When a (100) slab of monoclinic Tl2PdHgCl6 (C2/m) (slab thickness = 10.3 Å) is calculated with HSE12s (remark: doubtful: it includes the strain energy of another functional's geometry), the specific surface energy is 0.07 J/m^2.

When a (100) slab of tetragonal SrYGa4 (I-4m2) (slab thickness = 8.4 Å) is calculated with HSE06 hybrid DFT (remark: doubtful: it includes the strain energy of another functional's geometry), the specific surface energy is 1.01 J/m^2.

When a (110) slab of orthorhombic VPd (Pnma) (slab thickness = 7.9 Å) is calculated with HISS (remark: doubtful: it includes the strain energy of another functional's geometry), the specific surface energy is 1.72 J/m^2.

We ran HSE06 hybrid DFT on a (110) slab of frankdicksonite (BaF2) (slab thickness = 4.3 Å) and found that its specific surface energy is 0.39 J/m^2. Experiment gives BaF2 (fluorite, Fm-3m) a surface energy of 0.28 J/m² (controlled cleavage).

We ran DFT-LDA on the (100) surface of Sc5SbSe5 (C2/m) (5.8 Å film) (remark: doubtful: it includes the strain energy of another functional's geometry) and found that its specific surface energy is 1.55 J/m^2.

We ran DFT (PBEsol) on the (010) surface of Zr2S3 (C2/m) (16.1 Å film) and found that its specific surface energy is 0.78 J/m^2.

We ran DFT (PBEsol) on a (110) slab of tetragonal Fe5PtPdNi3 (P4mm) (slab thickness = 7.3 Å) and found that its specific surface energy is 2.47 J/m^2.

We ran r2SCAN meta-GGA on a (101) slab of tetragonal Ta2Al (I4/mcm) (slab thickness = 5.9 Å) and found that its specific surface energy is 2.52 J/m^2.